Calculated properties

We ran HSE06 on interstitial O2 in amorphous In-Ga-O (In:Ga = 1:1) (relative to O2 in the gas phase, Fermi level at the CBM, averaged over positions next to voids) (remark: a learned potential made the glass; not checked against measurements, and a related check on crystals missed; without dispersion) and found that its formation energy (charge 0) is 1.25 eV, its formation energy (charge -1) is 0.59 eV and its formation energy (charge -2) is 0.09 eV. We ran ωB97M-V/SMD//B3LYP-D4 on the aqueous cleavage of the Si-F bond of Si(SiH3)3-F (a cluster model of silicon after a halogen's etch) by HO2⁻ (keeping its O-O bond) (extra explicit waters: 3, etchant: 1 M, mechanism: associative) (remark: this method missed its lab check) and found that its Gibbs energy of the reactant complex relative to the separated reactants (25 °C) is 14.7 kJ/mol, its Gibbs energy of the first transition state relative to the separated reactants (Si-O forms, 25 °C) is 32.1 kJ/mol, its Gibbs energy of the intermediate relative to the separated reactants (adduct, 25 °C) is -32.4 kJ/mol, its Gibbs energy of the second transition state relative to the separated reactants (Si-F breaks, 25 °C) is 3.2 kJ/mol and its Gibbs energy of the product complex relative to the separated reactants (25 °C) is -17.0 kJ/mol. When the gas-phase dissociative electron attachment e⁻ + Hthd → (CH3)3CC(O)CHC(OH)C(CH2)(CH3)2 + H⁻ (parent molecule: 2,2,6,6-tetramethyl-3,5-heptanedione (enol)) is calculated with PBE0-D3(BJ)//ωB97X-D3(BJ) (remark: not checked against measurements), the thermochemical threshold energy at 0 K is 3.60 eV. We ran rev-vdW-DF2 on the reaction CH3C(O)NCH* → CH3C(O)NC* + H* on Ru(0001) and found that its C-H distance in the transition state (breaking bond) is 1.38 Å, its magnitude of the transition state's imaginary frequency (rigid slab) is 170 cm-1, its net Bader charge on the adsorbate in the transition state is -0.76 e and its zero-point correction to the forward barrier is -0.15 eV. We ran r2SCAN with HSE06 band edges on boron incorporated on the aluminum sublattice in YAl3N4 (No. 8) (ordered alloy, lattice site 2a, coordination shell N ×4 at avg. 1.92 Å, best-case growth for forming this defect, Δμ(B) = -0.43 eV, Δμ(Al) = -0.94 eV w.r.t. the pure elements) (remark: the host itself is unstable; the chemical potentials are unsure; not checked against measurements) and found that its formation energy with Fermi level at valence band top (charge +3) is -0.82 eV, its formation energy with Fermi level at valence band top (charge 0) is 1.44 eV, its formation energy with Fermi level at valence band top (charge -1) is 5.26 eV, its formation energy with Fermi level at valence band top (charge -2) is 9.41 eV and its formation energy with Fermi level in mid gap is 1.44 eV. We ran r2SCAN on arsenic substituted for silicon at the (111) twin boundary in MnP-structured NiSi (replacing Si at the most compressed boundary site, coverage of one solute atom per 1.14 nm²) (remark: not checked against measurements) and found that its segregation energy from a substitutional site in bulk NiSi (negative if bound) is -0.02 eV. We ran LAK + Boltzmann transport with a constant relaxation time on LiNi2Si (Fm-3m) (r2SCAN structure) (remark: the same calculation in r2SCAN missed its lab check on Hall coefficients for a constant mean free path) and found that its ordinary weak-field Hall coefficient at 295 K (negative if electron-like) is 0.502 ×10⁻¹⁰ m³/C. When an O atom (bonded to 1 Si at 1.67 Å, 1 Zr at 2.03 Å and 1 Hf at 2.32 Å; 2.0 Å from the defect's centre; 0.1 Å into the amorphous SiO2 from the interface) at an O vacancy (charge 0; 0.3 Å into the orthorhombic Hf0.5Zr0.5O2 from the interface) in a stack of orthorhombic Hf0.5Zr0.5O2(100) on amorphous SiO2 is calculated with HSE06 ΔSCF (remark: atoms' shifts narrowly missed their lab check; one small model of the interface; the alloy is an ordered stand-in), the core-level O 1s binding-energy shift (relative to the same atom without the defect) is -0.34 eV. We ran RPBE on rescaled r2SCAN geometries on a free-standing 1.08 nm thick (0001) film of Os (P63/mmc) (5 atomic layers, 300 K, current along [1-100]) (remark: not checked against measurements) and found that its ballistic conductance per width (Fermi level shifted by -0.2 eV) is 19.4 G₀/nm, its ballistic conductance per width (Fermi level shifted by -0.1 eV) is 20.2 G₀/nm, its ballistic conductance per width (Fermi level shifted by +0.1 eV) is 21.9 G₀/nm and its ballistic conductance per width (Fermi level shifted by +0.2 eV) is 21.8 G₀/nm. We ran r2SCAN on a Zn atom (bonded to 4 O at 1.89 to 2.12 Å) in a-InGaZnO4 obtained at a quenching rate of 270 K ps⁻¹ (pristine, quenched model 1) (remark: such values missed their lab check; a learned potential made the glass) and found that its quadrupole coupling C_Q of ⁶⁷Zn is 25.8 MHz and its field-gradient asymmetry η is 0.44. When the reaction Ru(acac)3(g) + Al(CH3)3(g) + 1/2 H2(g) → RuAl(s) + Hacac(g) + 1/2 CH3CHCHC(CH3)O(g) + 3/2 CH3CCC(CH3)O(g) + 3/2 HCHO(g) + 3/2 CH4(g) + 1/2 H2O(g) (Hacac: acetylacetone (enol), acac: acetylacetonate) is calculated with RPBE//rev-vdW-DF2 (remark: this method missed its lab check, putting depositions too far uphill), the electronic reaction energy is 1.14 eV, the reaction free energy with each gas at 1 bar (200 °C) is -2.19 eV, the reaction free energy with each gas at 1 bar (300 °C) is -2.84 eV and the reaction free energy with each gas at 1 bar (400 °C) is -3.48 eV. When a surface Cu atom (bonded to 9 Cu, and to N of the adsorbate; 0.1 Å above the adsorbate-free surface's top heavy atom; one of 2 alike) beside intact adsorbed ethylenediamine on bare Cu(111) (coverage 1.14 per nm²) is calculated with PBEsol ΔSCF on r2SCAN+rVV10 geometries (remark: its lab check passed, but had no case like this), the core-level Cu 2p3/2 binding energy (from the Fermi level, calibrated to one measured line) is 932.54 eV and the core-level Cu 2p3/2 binding-energy shift (relative to the substrate's own line) is -0.27 eV.